{"compound": "monoclinic HZO", "space_group": "Pc", "system": "La_Zr-Ta_Hf associate, an ordered alloy", "method": "r²SCAN", "remark": "some electrons of La_Zr–Ta_Hf(-4) may be the host's own; some electrons of Ta_Hf(-3) may be the host's own", "association energy for (La_Zr–Ta_Hf)⁻⁴ formed from La_Zr⁻¹ + Ta_Hf⁻³ (energy released on pairing) [eV]": 0.05}
{"compound": "Cu2ZnSiSe2S2", "space_group": "Pmn2_1", "system": "random-alloy phase", "method": "r²SCAN", "mean atomic volume [Å^3/atom]": 19.5}
{"compound": "4H-silicon carbide", "system": "substitutional vanadium impurity at the Si site next to H at an interstitial site", "method": "r²SCAN", "association energy for (V_Si–H_i)⁺² formed from V_Si⁺¹ + H_i⁺¹ (energy released on pairing) [eV]": 0.52, "association energy for (V_Si–H_i)⁺¹ formed from V_Si⁰ + H_i⁺¹ (energy released on pairing) [eV]": 0.96, "association energy for (V_Si–H_i)⁰ formed from V_Si⁻¹ + H_i⁺¹ (energy released on pairing) [eV]": 1.67, "association energy for (V_Si–H_i)⁻¹ formed from V_Si⁰ + H_i⁻¹ (energy released on pairing) [eV]": 0.84, "association energy for (V_Si–H_i)⁻² formed from V_Si⁻¹ + H_i⁻¹ (energy released on pairing) [eV]": 0.35}
{"compound": "trigonal cesium hexafluorohafnate", "space_group": "P-3m1", "system": "Vac_F defect", "method": "r²SCAN with HSE06 band edges", "emission linewidth at room temperature for hole capture by the 0 charge state [eV]": 0.70}